Calculations on CaLaAsSe (space group R3m) with HSE yield a theoretical VBM–CBM gap of 1.3 eV. Calculations on TiMoC (space group Cm) with PET-OMAD-S (machine-learned potential) yield a polycrystalline shear modulus in the Voigt-Reuss-Hill approximation of 118.6 GPa, a VRH Young's modulus of 304.1 GPa, a Poisson's ratio (Hill) of 0.282, a longitudinal sound speed in the polycrystalline material of 7.464 km s⁻¹, a polycrystalline transverse sound velocity of 4.113 km s⁻¹ and a Debye temperature derived from elastic moduli of 591.2 K. Calculations on BaSr5Ga6 (space group Cm) with PET-OMAD-S (machine-learned potential) yield a formation energy per atom of -0.4 eV per atom. With r²SCAN, we obtain for MgZrN2 (space group I4_1/amd) (remark: without LO-TO splitting) a maximum zone-center phonon frequency (no LO-TO splitting) of 558 cm⁻¹.